First-principles data

PtPdNi<sub>2</sub> (R3m)
functional: EAM (force field)
elastic constant C44: 44.05 GPa
Poisson's ratio (Hill average): 0.365
longitudinal speed of sound in a polycrystal: 4.246 km/s
transverse speed of sound in a polycrystal: 1.960 km/s
elastic Debye temperature: 280.6 K

AuAlS2 (P2/c), (010) surface, 14.1 Å film
functional: LDA
calculated band gap: 1.32 eV